With RPBE on r2SCAN geometries, we obtain for one impact of a neutral 50 eV Ar atom on adsorbate-free buckled-dimer Si(100)-p(2×2) surface (incident at 30° from the normal, on a line that passes 0.69 Å from Si at the top and 1.27 Å from Si 1.4 Å below the top, slab at 0 K, at the moment of the greatest force on the projectile) (remark: not checked against measurements; one trajectory, not a mean) a potential energy with respect to the substrate at rest and the projectile at infinite separation of 17.58 eV.